3R-molybdenum disulfide, tantalum at an interstitial site
functional: r2SCAN+rVV10
remark: the spin is unsure; a lower state may be missing
unpaired electrons (charge +3): 2
unpaired electrons (charge +1): 0.0
unpaired electrons (charge 0): 1
local moment on the Ta atom (charge +3, in its PAW sphere): 1.04 μB
local moment on the Ta atom (charge 0, in its PAW sphere): 0.20 μB

4H-SiC in P63mc, Ir on Si's site, on the 2b site with 4 C neighbours at a mean 1.89 Å
functional: DFT-r2SCAN
remark: the spin is unsure
unpaired electrons (charge +1): 0.0
unpaired electrons (charge 0): 1
unpaired electrons (charge -1): 2
unpaired electrons (charge -2): 3
local moment on the Ir atom (charge 0, in its PAW sphere): 0.38 μB
local moment on the Ir atom (charge -1, in its PAW sphere): 0.75 μB